Task: estimate the r2SCAN+rVV10 result for the etch step F(g) → F (on its neighbour Ge), with none of the surface's bonds parted, though Ge-Ge is stretched to 3.0 Å (the first reaction of F• near the Si-Ge back bond of (*Ge)2(*GeF)SiF) on (100)-(2×1) Si0.5Ge0.5 with one F on each dimer atom (near the site: one Ge atom starts bonded to Si at 2.38, Ge at 2.44, Ge at 2.45, Ge at 2.45 Å, 1.22 nm² cell) (remark: its electronic state is in doubt; one random arrangement of the alloy).
Answer: zero-point correction to the reaction energy (from the separated reactants to the product) 0.04 eV